1. Na/Ge(111) Schottky junction: r2SCAN meta-GGA γ$_{int}$ -0.198 J/m2
2. PbHfO$_{4}$ (space group #30): HSE06 hybrid DFT calculated E$_{gap}$ 2.8 eV
3. Fm-3m KCl(110) on R-3m RbTmS2(10-14): r²SCAN+rVV10 with HSE06 band edges (remark: 4f levels left out) valence band offset ΔE$_{v}$ (positive if lower in the substrate) -2.44 eV, conduction band offset ΔE$_{c}$ (positive if lower in the substrate) 0.971 eV
4. trigonal AlPO$_{4}$(0001)/orthorhombic LaBO$_{3}$(100) heterojunction: r²SCAN+rVV10 with HSE06 band edges valence band offset ΔE$_{v}$ (positive if lower in the substrate) -0.458 eV, conduction band offset ΔE$_{c}$ (positive if lower in the substrate) 0.649 eV
5. anosovite-type Ta$_{3}$N$_{5}$(001)/tetragonal SnO$_{2}$(100) heterojunction: r²SCAN+rVV10 with HSE06 band edges valence band offset ΔE$_{v}$ (positive if lower in the substrate) 2.71 eV, conduction band offset ΔE$_{c}$ (positive if lower in the substrate) 2.09 eV
6. palmierite-type Sr$_{3}$V$_{2}$O$_{8}$(0001) with a 3C-Ag(111) overlayer: r²SCAN+rVV10 with HSE06 band edges (remark: this method failed a lab check: a barrier's change between two metals on one substrate) Schottky barrier Φ$_{n}$ 2.47 eV, Schottky barrier Φ$_{p}$ 2.76 eV
7. trigonal Li$_{2}$ZrF$_{6}$(10$\bar{1}$1)/orthorhombic BiNbO$_{4}$(110) heterojunction: r²SCAN+rVV10 with HSE06 band edges valence band offset ΔE$_{v}$ (positive if lower in the substrate) -2.91 eV, conduction band offset ΔE$_{c}$ (positive if lower in the substrate) 1.94 eV
8. cubic CaO(100) with a cubic NaCl(100) overlayer: r²SCAN+rVV10 interface separation energy 0.303 J/m2, minimum interfacial distance 2.44 Å, interfacial dipole 0.527 eV
9. B1 MgO(100)/tetragonal CuAlS$_{2}$(110) heterojunction: r²SCAN+rVV10 with HSE06 band edges valence band offset ΔE$_{v}$ (positive if lower in the substrate) -1.18 eV, conduction band offset ΔE$_{c}$ (positive if lower in the substrate) 2.38 eV
10. Fm-3m Au(110) on P4mm PbTiO3(100): r²SCAN+rVV10 (remark: this method failed a lab check: work of separation) interface separation energy 0.976 J/m2
11. orthorhombic IrSi(101) with a cubic TiC(100) overlayer: r²SCAN+rVV10 interface separation energy 2.69 J/m2, minimum interfacial distance 1.93 Å, work function of the film minus that of the substrate -0.753 eV
12. GaN/AlGaN (87.5% Al) interface on a (0001) GaN substrate: HSE06 + SOC (remark: this method failed a lab check: barrier for holes) valence band offset ΔE$_{v}$ (positive if lower in the second layer) 0.466 eV
13. cubic ScN(100)/cubic YN(100) heterojunction: r²SCAN+rVV10 with HSE06 band edges valence band offset ΔE$_{v}$ (positive if lower in the substrate) 0.298 eV, conduction band offset ΔE$_{c}$ (positive if lower in the substrate) 0.157 eV
14. Hf$_{2}$V$_{2}$C$_{3}$ (space group #166): r2SCAN meta-GGA bulk modulus K 226 GPa
15. cubic NaCl(100)/monoclinic HfO$_{2}$(111) heterojunction: r²SCAN+rVV10 with HSE06 band edges valence band offset ΔE$_{v}$ (positive if lower in the substrate) -0.613 eV, conduction band offset ΔE$_{c}$ (positive if lower in the substrate) 0.407 eV
16. interface between Ir$_{3}$Hf and amorphous HfO$_{2}$: r2SCAN meta-GGA (remark: a learned potential made the glass) electrode work function (WF) after interface cleavage 4.11 eV, unrelaxed W$_{sep}$ 2.87 J/m2
17. trigonal SnS$_{2}$(0001) with a hexagonal Ba$_{4}$Ta$_{2}$O$_{9}$(0001) overlayer: r²SCAN+rVV10 interface separation energy 0.255 J/m2, minimum interfacial distance 3.33 Å, interfacial dipole -1.56 eV
18. orthorhombic Bi$_{2}$S$_{3}$(100) with an α-CaF$_{2}$(110) overlayer: r²SCAN+rVV10 interface separation energy 0.355 J/m2, minimum interfacial distance 2.75 Å, interfacial dipole -0.941 eV
19. Mg$_{2}$ZrN$_{2}$ (space group #164): r²SCAN+rVV10 adhesion energy per unit area on Mg(0001) calculated with r2SCAN+rVV10 1.75 J/m2, interfacial energy γ with the magnesium (0001) surface calculated using r2SCAN+rVV10 0.06 J/m2, ratio of work of adhesion to work of cohesion for the interface with Mg(0001) (DFT, r2SCAN+rVV10) 1.23
20. Ti$_{2}$N(110) with a Zr(0001) overlayer: r²SCAN+rVV10 work of interfacial separation per unit area 3.62 J/m2, work of adhesion W$_{ad}$ (at most 2γ_metal) 3.62 J/m2, contact angle 31.1 degrees, interlayer distance at the interface 1.77 Å
21. Fm-3m Au(100) on Pn-3m SiC2N4(100): r²SCAN+rVV10 (remark: this method failed a lab check: work of separation) interface separation energy 1.09 J/m2
22. Ta$_{3}$W$_{2}$SiB$_{2}$(101) surface (space group #108): r2SCAN meta-GGA surface energy per unit area 3.4 J/m2
23. α-GaF$_{3}$(01$\bar{1}$2) with a hexagonal TaSi$_{2}$(10$\bar{1}$1) overlayer, fit 2: r²SCAN+rVV10 minimum interfacial distance 1.82 Å, interfacial dipole -1.52 eV
24. Zr$_{6}$Re$_{6}$AlSi$_{5}$ (space group #189): r2SCAN meta-GGA modulus of elasticity in shear 131 GPa, elastic modulus (E) 326 GPa